Calculated properties

MgO, Fe incorporated on the Mg sublattice (Fe$_\text{Mg}$), charge +2, spin 2, about D4h symmetry, nucleus: Mg with 6 O at 2.05 to 2.16 Å, 3.01 Å from the atom with the most spin, mean of 8 alike
functional: r2SCAN on HSE06 geometries
remark: the isotropic part lacks core polarization
A$_{iso}$(²⁵Mg): -0.17 MHz
anisotropic ²⁵Mg hyperfine coupling constant b (A∥ = a + 2b): -0.18 MHz

α-Al$_2$O$_3$, Mg–La defect pair (Mg$_\text{Al}$–La$_\text{Al}$), charge 0, spin 1/2, about C1 symmetry, nucleus: Mg with 6 O at 1.89 to 2.27 Å, part of the defect, 2.27 Å from the atom with the most spin
functional: DD-PBE0 on HSE06 geometries
remark: the isotropic part lacks core polarization
A$_{iso}$(²⁵Mg): 3.36 MHz
anisotropic ²⁵Mg hyperfine coupling constant b (A∥ = a + 2b): 0.12 MHz